Computed values

ωB97X-D3(BJ) predicts that gaseous HfCl(OMe)2⁻ (singlet, anion of: chlorodimethoxohafnium) has a Hf-Cl distance of 2.436 Å, a Hf-O distance (center to ligand) of 1.936 Å, a smallest Cl-Hf-O angle of 119 degrees, a largest Cl-Hf-O angle of 120 degrees and a O-Hf-O angle of 121 degrees.
r²SCAN+rVV10 gives InMe3 adsorbed on hydroxylated bixbyite In2O3(111), with 3.4 bridging OH per nm² (coverage 0.56 per nm², intact) (remark: at best metastable, as a reacted form is lower in r2SCAN+rVV10) a shortest bond from adsorbate In to surface O of 2.27 Å and a largest change in In-C bond length on adsorption of 0.053 Å.
r²SCAN + one-dimensional multiphonon theory with HSE06 coupling gives Hf on Si's site next to a vacancy of O in alpha-quartz SiO2 (space group P3221) (net spin 1 μB at charge +1 and 0 μB at charge 0) (remark: one charge is never the lowest (negative U); such values missed their lab check badly, and real capture can be far faster) a direct multiphonon capture cross-section at 300 K (hole capture at charge 0) of 5.8e-16 cm².
DFT (r2SCAN) predicts that an In atom (bonded to 6 O; 3.60 Å from the defect) at interstitial H (charge +1; as a hydroxyl; nearest metals In at 2.4 Å, In at 2.6 Å, Ga at 2.6 Å, Ga at 2.6 Å and Zn at 2.7 Å) in In-Ga-Zn oxide (amorphous, 3:2:1 metal atomic ratio) (remark: such values missed their lab check, which had only other elements; a learned potential made the glass) has a quadrupole coupling C_Q of ¹¹⁵In of 54 MHz and a field-gradient asymmetry η of 0.77.
HSE06 + Boltzmann transport with a constant mean free path predicts that Sr2Rh5B4 (space group Fmmm) (r2SCAN structure, axes a < b < c) (remark: the same calculation in r2SCAN missed its lab check) has an apparent carrier density from the size of the mean Hall coefficient at 295 K of 1.32 ×10²² cm⁻³ and a Hall mobility at 295 K per nm of mean free path of 2.26 cm²/(V s).
HISS predicts that an As vacancy near the interface of Al2O3 on cation-terminated In0.5Ga0.5As(001) (7.9 Å into the In0.5Ga0.5As from interface 2, the lower cation-terminated (001) face of In0.5Ga0.5As against Al2O3, at a site bonded to 2 Ga + 2 In) (remark: one site in one model; shallow levels aren't counted) has a stable charge across the gap of In0.5Ga0.5As of 1 e.
DFT (r2SCAN) predicts that Mo (space group No. 229) (under a constant hydrostatic pressure of 4 GPa, in tension along [100], other stresses relaxed, stress and strain counted from the hydrostatic state) has a distance between the Mo-Mo neighbours that the load stretches most (at 12.5% tensile strain) of 3.528 Å and a distance between the Mo-Mo neighbours that the load stretches most (at 15% tensile strain) of 3.607 Å.
harmonic transition-state theory on optB88-vdW//rev-vdW-DF2 gives the reaction Ni(EtCp)* → Ni(cyclo[C(CHCH3)CHCHCHCH])* + H* on Si-terminated NiSi2(111) (remark: the same calculation in rev-vdW-DF2 missed its lab check on barriers) a log10 of the forward rate constant in s⁻¹ (200 °C) of 5.1, a log10 of the forward rate constant in s⁻¹ (300 °C) of 6.6 and a log10 of the forward rate constant in s⁻¹ (400 °C) of 7.7.
rev-vdW-DF2//r²SCAN+rVV10 predicts that the reaction [C6H6N]* + HfCl4 → Cl* + [C6H6N]HfCl3 at a full inhibitor layer of aniline (bound by aniline + OH* → C6H6N* + H2O; 4.2 per nm²) on amorphous HfO2 with 6.7 OH per nm² (1.19 nm² cell) (remark: not checked against measurements; one patch of a glass that a learned potential made) has a reaction energy (from the separated reactants to the adsorbed products) of -0.73 eV and a reaction energy (from the separated reactants to the separated products) of 0.02 eV.
HSE06 + Boltzmann transport with a constant mean free path gives Zr5Pb3Te (space group No. 193) (r2SCAN structure) (remark: not checked against measurements) a transverse orbital magnetoresistance Δρ/ρ (averaged over three axes, with field times mean free path at 100 T nm) of 4.1 %, a transverse orbital magnetoresistance Δρ/ρ (averaged over three axes, with field times mean free path at 1000 T nm) of 140 %, a longitudinal orbital magnetoresistance Δρ/ρ (averaged over three axes, with field times mean free path at 100 T nm) of 1.8 % and a longitudinal orbital magnetoresistance Δρ/ρ (averaged over three axes, with field times mean free path at 1000 T nm) of 38 %.
r²SCAN + a Boltzmann size-effect model gives B2 TiRe ((111) top surface, current along [10-1], single crystal with fully diffuse surfaces) (remark: not checked against measurements; its bulk resistivity comes from a calculation that missed its lab check) a square-wire resistivity at 295 K (5 nm wide) of 19.3 μΩ cm, a square-wire resistivity at 295 K (10 nm wide) of 12.9 μΩ cm and a square-wire resistivity at 295 K (20 nm wide) of 9.61 μΩ cm.
DFT (r2SCAN) predicts that Si at the coincidence interface of Cu(111) with C-terminated 3C-SiC(-1-1-1) (one solute atom per 0.72 nm², matched at 13:9 surface cells, rotated by 13.9°, SiC strained by -1.4% and -1.4%) (remark: this method missed its lab check; an idealized interface, with no sites tried inside the SiC; includes a transfer of charge that parted faces wouldn't have) has a Rice-Wang change in the work of separation per solute atom (negative if embrittling) (solute on the SiC fracture surface) of -0.77 eV and a change in the work of separation per area (solute on the SiC fracture surface) of -0.17 J/m².
DD-PBE0 gives substitutional N at the O site in low-density amorphous InGaZnO4 (ρ = 5.53 g/cm³) (at an O site originally bonded to Ga at 1.88 Å, Zn at 1.96 Å, Zn at 2.03 Å, Zn at 2.12 Å, Fermi level at the conduction band minimum, against ½N2 and ½O2) (remark: a learned potential made the glass; not checked against measurements, and a related check on crystals missed; one site in one model) a formation energy (charge -1) of 3.07 eV.
r²SCAN-D4//ωB97X-D3(BJ) predicts that the gas-phase dissociative ionization e⁻ + BCl(NEtMe) → BCl + NEtMe⁺ (rearranged) + 2 e⁻ (remark: not checked against measurements) has a thermochemical threshold energy at 0 K of 9.20 eV.
ωB97M-V/SMD//B3LYP-D4 predicts that the third intermediate in the aqueous cleavage of the Si-N bond of SiF3-NH2 (a cluster model of silicon nitride) by HF2⁻ (3 further explicit waters, etchant at 1 mol/L, associative path; at this point: adduct) has a Si-N Wiberg bond order (bond to the leaving group) of 0.44, an intrinsic atomic orbital charge on the central Si of 1.98 e, an intrinsic atomic orbital charge on the leaving N of -0.77 e and a Si-O Wiberg bond order (new bond) of 0.45.
DFT (PBEsol) gives L12 YPt3 (r2SCAN structure) a ballistic conductance per area (across the (001) plane) of 0.681 ×10¹⁵ S/m², a ballistic conductance per area (across the (110) plane) of 0.701 ×10¹⁵ S/m² and a ballistic conductance per area (across the (111) plane) of 0.732 ×10¹⁵ S/m².
PBE0-D3(BJ)//ωB97X-D3(BJ) predicts that the dissociation of the gas-phase dimer (LiCl)2 into two LiCl monomers (remark: not checked against measurements) has a bond dissociation energy at 0 K of 2.19 eV.
transition-state theory on r²SCAN+rVV10 gives one Mo adatom on the Cu(111) surface biaxially compressed by 3% (remark: not checked against measurements; only a scale, as the barrier is under 3 kT) a rate per path of hopping in the easiest direction (25 °C) of 6.7e+11 s⁻¹, a rate per path of hopping in the easiest direction (100 °C) of 7.2e+11 s⁻¹, a rate per path of hopping in the easiest direction (250 °C) of 7.9e+11 s⁻¹ and a rate per path of hopping in the easiest direction (400 °C) of 8.3e+11 s⁻¹.
DFT (r2SCAN) predicts that vacancy-assisted Si migration in Nb2N (space group No. 162) (on Nb's site, paired with a vacancy of Nb) (remark: this method missed its lab check) has an activation energy of diffusion at a fixed vacancy concentration of 2.31 eV.
DFT (PBEsol) predicts that the (5 5 -2)-oriented surface of W (space group No. 229) (unreconstructed, vicinal to (110)) (remark: not checked against measurements) has a surface energy of 3.90 J/m².
DFT (r2SCAN) predicts that tellurium-doped ZrO2 in the polar Pca2_1 phase, Te on 6.25% of cation sites (stress-free, one quasi-random Zr30Te2O64 cell) (remark: not checked against measurements) has a lattice constant a of 5.311 Å, a lattice constant b of 5.089 Å and a lattice constant c of 5.108 Å.
HSE06 + one-dimensional multiphonon theory predicts that Ge on N's site in beta-Si3N4 (space group P63/m) (on the N site with 3 Si neighbours at a mean 1.73 Å, net spin 0 μB at charge +1 and 1 μB at charge 0) (remark: one charge is never the lowest (negative U); from an extrapolated curve; other routes probably dominate; depends on where the coupling is taken; such values missed their lab check badly, and real capture can be far faster) has a direct multiphonon capture cross-section at 300 K (electron capture at charge +1) of 4.9e-15 cm², a direct multiphonon capture cross-section at 150 K (electron capture at charge +1) of 5e-15 cm², a direct multiphonon capture cross-section at 450 K (electron capture at charge +1) of 6.1e-15 cm², a direct multiphonon capture coefficient at 300 K (electron capture at charge +1) of 6.7e-08 cm³/s and an activation energy of the capture cross-section near 300 K (electron capture at charge +1) of 0.01 eV.
DD-PBE0 on HSE06 geometries predicts that the N vacancy (V_{N}) in alpha-GaN (charge 0, spin 1/2, about Cs symmetry, nucleus: Ga with 3 N at 1.95 to 2.00 Å, 3.16 Å from the atom with the most spin, mean of 2 alike) has a quadrupole coupling eQVzz/h of ⁶⁹Ga of 25.2 MHz and a net spin on the atom (in its Voronoi cell) of 0.143 electrons.
ωB97M-V//ωB97X-D3(BJ) predicts that the gas-phase dissociation VH4⁻ → VH3 + H⁻ (remark: not checked against measurements) has a dissociation energy at 0 K of 3.41 eV.